According to HSE06+rVV10 on r²SCAN+rVV10 geometries, one Co atom on defect-free freestanding single-layer 1T-PtS2 (remark: not checked against measurements) has a through-sheet diffusion barrier from the deepest site of 2.60 eV.

According to r²SCAN+rVV10, a single Mo atom on free-standing graphene with a mono-H-terminated divacancy (4 rim atoms, one H each) (remark: not checked against measurements; a lower state that displaces an atom of the sheet isn't counted) has a through-sheet diffusion barrier from the deepest site of 3.35 eV.

According to r²SCAN+rVV10, one Ta atom on free-standing pristine monolayer 1H-MoS2 (remark: not checked against measurements; a lower state that displaces an atom of the sheet isn't counted) has a through-sheet diffusion barrier from the deepest site of 2.12 eV.

According to rev-vdW-DF2 on r²SCAN+rVV10 geometries, one Ca atom on free-standing monolayer 1H-WSe2 with one W vacancy (remark: not checked against measurements; assumes that the spin changes freely; leaving the opening costs more) has a through-sheet diffusion barrier from the deepest site of 2.44 eV.

According to HSE06+rVV10 on r²SCAN+rVV10 geometries, isolated Pd atom on a suspended pristine InSe monolayer (remark: not checked against measurements) has a through-sheet diffusion barrier from the deepest site of 1.31 eV.

At the rev-vdW-DF2 on r²SCAN+rVV10 geometries level, lone Mo adatom on a suspended 1T-PtSe2 sheet, one layer thick, with a single Pt vacancy (remark: not checked against measurements; a much deeper state that heals the lattice may be missing; leaving the opening costs more; a lower state that displaces an atom of the sheet isn't counted) shows a through-sheet diffusion barrier from the deepest site of 3.03 eV.

According to RPBE on r²SCAN+rVV10 geometries, one Ti atom on a substrate-free GaS single layer with an isolated S vacancy in the uppermost S plane (remark: not checked against measurements; leaving the opening costs more; a lower state that displaces an atom of the sheet isn't counted) has a through-sheet diffusion barrier from the deepest site of 2.16 eV.

At the RPBE on r²SCAN+rVV10 geometries level, one Sr atom on free-standing monolayer 1T-SnS2 with one S vacancy in the upper face (remark: not checked against measurements; the highest hop lies on one face, not in the crossing) shows a through-sheet diffusion barrier from the deepest site of 1.55 eV.